DFT results

When the gas-phase reaction Ni(CH2CHCH2)2 → Ni(CH2CHCH2) + CH2CHCH2 is calculated with a collision-limit estimate on PBE0-D3(BJ) with Lindemann falloff (remark: not checked against measurements), the log10 of an upper bound on the rate constant in s⁻¹ at 300 °C, in 100 Pa of N2 is -8.7. We ran a collision-limit estimate on PBE0-D3(BJ) with Lindemann falloff on the gas-phase reaction CH3C(CH2)NCCH2 → CH3CCH2 + CH2CN (remark: not checked against measurements) and found that its log10 of an upper bound on the rate constant in s⁻¹ at 300 °C, in 100 Pa of N2 is -5.8. When the gas-phase reaction Rh(acac)(cod) → Rh(cod) + acac (acac: acetylacetonate, cod: 1,5-cyclooctadiene) is calculated with a collision-limit estimate on r2SCAN-D4//PBE0-D3(BJ) with Lindemann falloff (remark: not checked against measurements), the log10 of an upper bound on the rate constant in s⁻¹ at 300 °C, in 100 Pa of N2 is -17.4. When the gas-phase reaction iPr-dad → CH3CH(CH3)NCHCHN + CH3CHCH3 (iPr-dad: 1,4-diisopropyl-1,4-diazabutadiene) is calculated with a collision-limit estimate on CCSD(T)//PBE0-D3(BJ) with Lindemann falloff (remark: not checked against measurements), the log10 of an upper bound on the rate constant in s⁻¹ at 300 °C, in 100 Pa of N2 is -8.2.